{"formula": "(101̄0) CoNi₃Pt₂ surface", "sg": "P3̄m1, trigonal", "case": "4.6-Å-thick slab", "xc": "DFT-HSE06", "computed band gap [eV]": 0.0}